Simulation summary

Q: What does DFT (PBEsol) give for Sc7YN8 (P2/m) (-3% biaxial strain in the (001) plane)?
A: The first-shell Y bond distance (max.) is 2.299 Å and the out-of-plane strain normal to (001) is 1.411 %.

Task: estimate the PBE+D3(BJ) result for WS2 (P63/mmc) (+1.2% biaxial strain in the (0001) plane).
Answer: lowest q = 0 optical phonon frequency ν_opt (minus sign if imaginary) 29.48 cm⁻¹ and mean clamped-ion dielectric constant 11.74
Measurements on unstrained WS2 (3R, R3m) find an electronic permittivity of 6.8 (along c, 77 K, derived from reflectance at 0.83 um, liquid-nitrogen temperature).

Q: What does DFT (PBEsol) give for a sheet of In3GaSe4 (+1% biaxial strain in its plane)?
A: The theoretical band gap is 1.43 eV.

Task: estimate the DFT (PBEsol) result for AlGa5Sb6 (Cm).
Answer: shortest Al nearest-neighbour distance 2.661 Å and first-shell Al bond distance (max.) 2.668 Å

Task: estimate the WC result for FeSi (P213) (on the lattice of OsSi).
Answer: average DOS within approximately ±0.2 eV of the Fermi level 0.910 states/eV per atom, spin polarization near EF -74.90 % and largest atomic spin magnetic moment 1.173 μ_B

Task: estimate the r²SCAN+rVV10 result for Cd2SbBr (P3m1).
Answer: theoretical band gap 0.00 eV

Q: What does DFT (PBE) give for ZnFePBr (Pm)?
A: The shortest P nearest-neighbour distance is 2.297 Å and the first-shell P bond distance (max.) is 2.514 Å.

Task: estimate the r²SCAN+rVV10 result for VZr3C4 (Pm-3m) (+2% biaxial strain in the (110) plane).
Answer: average DOS within approximately ±0.2 eV of the Fermi level 0.334 states/eV per atom